First-principles data

DD-r2SCANH run on K2CaH3F (Immm), +0.5% biaxial strain in the (001) plane finished: calculated bandgap = 6.41 eV